First-principles data

1. Ba3Sr2CaPd3Ag3 (C2), +1% equibiaxial strain in (100): HSE06 volume 31.8 Å³ per atom